## Ti5Pd [Cmmm], +1% uniaxial strain along [100]
HSE06 results
electronic density of states near the Fermi level (within about 0.2 eV): 0.839 states/eV per atom
ΔE vs. the undeformed cell: 0.495 meV atom⁻¹
applied uniaxial stress (σ > 0 for tension): 1.198 GPa

## Hf2ZrVN4 [Pmmm], on the lattice of Hf2ZrTiN4
r²SCAN results
electronic density of states near the Fermi level (within about 0.2 eV): 0.290 states/eV per atom
spin polarisation of the electronic states near the Fermi level: 2.81 %
maximum site-projected spin moment: 2.086 μ_B

## CuGeSbTe [R3m]
LDA results
electronic density of states near the Fermi level (within about 0.2 eV): 0.212 states/eV per atom
Fermi velocity averaged over the Fermi surface: 5.047 10⁵ m/s

## tetragonal BaTi$_{2}$P$_{2}$ [I4/mmm]
SOGGA11 results
electronic density of states near the Fermi level (within about 0.2 eV): 0.924 states/eV per atom